DFT results

Crystal, Space group, System, Theory, Remark, Result
K, Im-3m, -, vdW-DF2, -, density of states within about 0.2 eV of the Fermi level 0.686 states/eV per atom; mean Fermi velocity 8.581 10⁵ m/s
trigonal tantalum niobium carbide (TaNbC2), P-3m1, "(10-10) surface plane, 10.8 Å thick film", r²SCAN+SOC, -, density of states within about 0.2 eV of the Fermi level 0.403 states/eV per atom
monoclinic TiZrGe2Si2 (100) surface, C2, 6.6 Å thick film, r2SCAN, -, density of states within about 0.2 eV of the Fermi level 0.545 states/eV per atom
MnP-type CrP, Pnma, "(010) surface, 4.5 Å film", PBE, doubtful, density of states within about 0.2 eV of the Fermi level 1.035 states/eV per atom
B2 FeCo (110) surface, -, 9.9 Å thick film, PBEsol, -, density of states within about 0.2 eV of the Fermi level 0.649 states/eV per atom; spin polarisation near the Fermi level -53.94 %; largest spin moment on one atom 2.834 μB
monoclinic tantalum palladium sulfide (Ta2PdS6), C2/m, "2D slab, number of layers: 2", rSCAN, -, density of states within about 0.2 eV of the Fermi level 0.110 states/eV per atom
tetragonal Fe-Rh-Co compound Fe2RhCo, P4/mmm, -, PBE, -, density of states within about 0.2 eV of the Fermi level 0.805 states/eV per atom; mean Fermi velocity 2.964 10⁵ m/s; spin polarisation near the Fermi level -65.68 %; largest spin moment on one atom 2.936 μB
tetra-auricupride (CuAu), -, "(110) surface plane, 6.0 Å thick film", WC, doubtful, density of states within about 0.2 eV of the Fermi level 0.394 states/eV per atom
cubic Mn-Zn compound MnZn (110) surface, Pm-3m, 10.4 Å thick film, LDA, -, density of states within about 0.2 eV of the Fermi level 0.875 states/eV per atom; spin polarisation near the Fermi level -56.87 %; largest spin moment on one atom 3.152 μB
nickel germanide, -, "thin film exposing the (100) face, with a thickness of about 8 Å", r2SCAN, -, density of states within about 0.2 eV of the Fermi level 0.547 states/eV per atom
monoclinic Hf-Ta compound Hf2Ta3 (100) surface, C2/m, 13.8 Å thick film, PBEsol, -, density of states within about 0.2 eV of the Fermi level 1.179 states/eV per atom
chromium monoboride, -, "thin film exposing the (001) face, with a thickness of about 9 Å", PBEsol, -, density of states within about 0.2 eV of the Fermi level 0.757 states/eV per atom; spin polarisation near the Fermi level 14.20 %; largest spin moment on one atom 1.216 μB